Calculated properties

r2SCAN+rVV10 predicts that orthorhombic La4SiSbN (Cmcm, orthorhombic) has a La-5d N(EF) per eV per La atom of 0.74, a La-4f N(EF) per eV per La atom of 0.077, a Si-3p N(EF) per eV per Si atom of 0.20, a Sb-5s N(EF) per eV per Sb atom of 0.005, a Sb-5p N(EF) per eV per Sb atom of 0.067 and a N-2p N(EF) per eV per N atom of 0.085. r²SCAN predicts that rhombohedral RhCr2N (R3m, rhombohedral) has a Cr-3d N(EF) per eV per Cr atom of 0.60, a Rh-4d N(EF) per eV per Rh atom of 0.74 and a N-2p N(EF) per eV per N atom of 0.13. r²SCAN predicts that tetragonal Sn2AgRhBa (I-4m2, tetragonal) has a Ba-5d N(EF) per eV per Ba atom of 0.69, a Rh-4d N(EF) per eV per Rh atom of 1.10, an Ag-4d N(EF) per eV per Ag atom of 0.099, a Sn-5s N(EF) per eV per Sn atom of 0.064 and a Sn-5p N(EF) per eV per Sn atom of 0.66. r²SCAN predicts that orthorhombic Co3FeV12 (Pmmm, orthorhombic) has a V-3d N(EF) per eV per V atom of 0.48, a Fe-3d N(EF) per eV per Fe atom of 0.45 and a Co-3d N(EF) per eV per Co atom of 0.45. r²SCAN predicts that triclinic Pt4Ni4V (P1, triclinic) has a V-3d N(EF) per eV per V atom of 1.16, a Ni-3d N(EF) per eV per Ni atom of 1.17 and a Pt-5d N(EF) per eV per Pt atom of 0.53. r²SCAN predicts that orthorhombic NiY (Cmcm, orthorhombic) has an Y-4d N(EF) per eV per Y atom of 0.79 and a Ni-3d N(EF) per eV per Ni atom of 0.37. r2SCAN+rVV10 gives tetragonal Bi5Ba8S (I-4, tetragonal) a Ba-5d N(EF) per eV per Ba atom of 0.25, a Bi-6s N(EF) per eV per Bi atom of 0.005, a Bi-6p N(EF) per eV per Bi atom of 1.25 and a S-3p N(EF) per eV per S atom of 0.045. r²SCAN gives orthorhombic Pd4Ba3P4 (Pmmm, orthorhombic) a Ba-5d N(EF) per eV per Ba atom of 0.22, a Pd-4d N(EF) per eV per Pd atom of 0.17 and a P-3p N(EF) per eV per P atom of 0.38. r2SCAN+U gives Ac2CoRhO6 (P21/c) a Co-3d N(EF) per eV per Co atom of 0.14, a Rh-4d N(EF) per eV per Rh atom of 0.88, an Ac-6d N(EF) per eV per Ac atom of 0.026, an Ac-5f N(EF) per eV per Ac atom of 0.010 and an O-2p N(EF) per eV per O atom of 0.11. r²SCAN predicts that tetragonal ZrGeAs (P4/nmm, tetragonal) has a Zr-4d N(EF) per eV per Zr atom of 0.36, a Ge-4s N(EF) per eV per Ge atom of 0.026, a Ge-4p N(EF) per eV per Ge atom of 0.19, an As-4s N(EF) per eV per As atom of 0.012 and an As-4p N(EF) per eV per As atom of 0.29. r²SCAN gives tetragonal AgLa2 (I4/mmm, tetragonal) a La-5d N(EF) per eV per La atom of 1.08, a La-4f N(EF) per eV per La atom of 0.11 and an Ag-4d N(EF) per eV per Ag atom of 0.072. r²SCAN predicts that monoclinic Ni3Sb2Se2 (C2/m, monoclinic) has a Ni-3d N(EF) per eV per Ni atom of 0.66, a Sb-5s N(EF) per eV per Sb atom of 0.096, a Sb-5p N(EF) per eV per Sb atom of 0.37 and a Se-4p N(EF) per eV per Se atom of 0.54. r²SCAN predicts that tetragonal VTi2Sb (P42/mmc, tetragonal) has a Ti-3d N(EF) per eV per Ti atom of 1.37, a V-3d N(EF) per eV per V atom of 0.92, a Sb-5s N(EF) per eV per Sb atom of 0.019 and a Sb-5p N(EF) per eV per Sb atom of 0.12. r²SCAN predicts that tetragonal AuIrBa2C (P4/mmm, tetragonal) has a Ba-5d N(EF) per eV per Ba atom of 0.63, an Ir-5d N(EF) per eV per Ir atom of 0.34, an Au-5d N(EF) per eV per Au atom of 0.027 and a C-2p N(EF) per eV per C atom of 0.36. r²SCAN gives monoclinic ZrCr2Li3S6 (C2/m, monoclinic) a Cr-3d N(EF) per eV per Cr atom of 1.37, a Zr-4d N(EF) per eV per Zr atom of 0.60 and a S-3p N(EF) per eV per S atom of 0.22. r2SCAN+rVV10 gives tetragonal Bi4Zr (I-42m, tetragonal) a Zr-4d N(EF) per eV per Zr atom of 0.74, a Bi-6s N(EF) per eV per Bi atom of 0.016 and a Bi-6p N(EF) per eV per Bi atom of 0.44.